r²SCAN-D4//ωB97X-D3(BJ) predicts that electron-impact dissociative attachment of AlHFCl gas forming AlHF and Cl⁻ (remark: not checked against measurements) has a thermodynamic energy threshold E_thr at 0 K of 1.44 eV.